Calculated properties

| Compound | Symmetry | System | Functional | Result |
|---|---|---|---|---|
| hafnium niobium oxide HfNbO4 | #115 | - | DFT-PBEsol | unit-cell edge length a 3.542 Å; unit-cell parameter c 5.038 Å; theoretical density 8.809 g/cm³; nearest-neighbor distance averaged over all atoms 2.048 Å; minimum first-shell coordination distance d$_{min}$ of O 2.038 Å; longest O–X distance (X = first-shell neighbor) 2.559 Å |
| CrNbS$_2$Se$_2$ | P2/m, No. 10 | uniaxial strain ε = -1.2% along [010] | rev-vdW-DF2 | unit-cell edge length a 5.795 Å; cell length b 3.358 Å; unit-cell parameter c 5.986 Å; theoretical density 5.231 g/cm³; nearest-neighbor distance averaged over all atoms 2.427 Å; minimum first-shell coordination distance d$_{min}$ of Se 2.511 Å |
| TiSn2Se6 | C2/m | -0.5% uniaxial strain along [010] | PBE+D3(BJ) | unit-cell edge length a 13.42 Å; cell length b 3.714 Å; unit-cell parameter c 8.794 Å; theoretical density 5.863 g/cm³; nearest-neighbor distance averaged over all atoms 2.636 Å; minimum first-shell coordination distance d$_{min}$ of Ti 2.581 Å |
| HfCoNiSi$_2$ | I$\bar{4}$m2, No. 119 | ε$_{biax}$ = +1.2% in the (110) plane | DFT-PBEsol | unit-cell edge length a 3.701 Å; unit-cell parameter c 9.769 Å; theoretical density 8.745 g/cm³; nearest-neighbor distance averaged over all atoms 2.368 Å; minimum first-shell coordination distance d$_{min}$ of Si 2.251 Å; longest Si–X distance (X = first-shell neighbor) 2.322 Å |